- NiPd2Sn4 (C2/m): DFT-r2SCAN plasma frequency 5.50 eV, rms Fermi velocity 7.66 ×10⁵ m/s, resistivity times mean free path 13.1 ×10⁻¹⁶ Ω m², lowest plasma frequency 4.28 eV, highest plasma frequency 6.47 eV, resistivity times mean free path along best axis 9.91 ×10⁻¹⁶ Ω m²
- CaBi2IrO8 (Cmmm): DFT-r2SCAN plasma frequency 0.78 eV, rms Fermi velocity 2.02 ×10⁵ m/s, resistivity times mean free path 181 ×10⁻¹⁶ Ω m², lowest plasma frequency 0.70 eV, highest plasma frequency 0.88 eV, resistivity times mean free path along best axis 172 ×10⁻¹⁶ Ω m²